DFT results

Formula & Symmetry & System & Functional & Remark & Result \\
\hline
zincblende gallium monoarsenide & F$\bar{4}$3m, #216 & H$_{\mathrm{i}}$-Sn$_{\mathrm{Ga}}$ associate, charge 0, atom: Sn with 1 H at 1.83 Å and 4 As at 2.59 to 2.83 Å, part of the defect & HSE06 ΔSCF on r²SCAN geometries & such values missed their lab check, which had only other elements; one k-point can split like atoms by about 0.3 eV & Sn 3d core-level binding energy shift relative to substitutional Sn on the Ga site in charge state +1 -0.73 eV \\
α-SnO & P4/nmm & F on O's site next to interstitial H, charge 0, atom: Sn with 1 H at 1.93 Å and 3 O at 2.23 to 2.26 Å, 1.9 Å from the defect & HSE06 ΔSCF on r²SCAN geometries & such values missed their lab check, which had only other elements & Sn 3d BE shift vs. pristine crystal -0.28 eV \\